Simulation summary

When oxygen vacancy in amorphous Ga₂O₃ (independent structural model 4 with 180 atoms) is calculated with DD-PBE0 (remark: a learned potential made the glass; not checked against measurements; corrected for the glass's own relaxation), the defect level +2/0 below EC (positive = below the CBM), with each charge state at its minimum-energy site is 0.78 eV.